DFT results

LaYPd5Zn5 (space group P3m1), neutral Pd vacancy (next to 6 Pd and 2 Zn), 36 atoms per supercell, pure elements as reference by PET-OMAD-S (machine-learned potential) -> formation enthalpy 1.59 eV
AlGa3B2P6 (space group Pm), neutral P on the Ga site (site 3 of 3), 24 atoms per supercell, pure elements as reference by PBE -> formation enthalpy 2.02 eV
bixbyite Gd2O3, neutral Li at an interstitial site, in the gadolinium-rich limit, using a cell of 40 atoms by PBE -> formation enthalpy 0.83 eV
ZnCdIn4O8 (space group F-43m), neutral interstitial Cd, 28 atoms per supercell, pure elements as reference by PBEsol (remark: doubtful) -> formation enthalpy 2.95 eV